Calculated properties

low-density a-InGaZnO4 (ρ = 5.53 g/cm³), O atom (bonded to 4 In; 3.16 Å from the defect) at interstitial H (charge -1; as H on metal; nearest metals In at 1.8 Å, In at 2.3 Å, Ga at 3.2 Å, Zn at 3.5 Å and Ga at 3.5 Å) by r²SCAN (remark: such values missed their lab check; a learned potential made the glass; usually not the lowest form at this charge) → oxygen-17 quadrupolar coupling C_Q 2.67 MHz, asymmetry parameter η of the electric field gradient tensor 0.82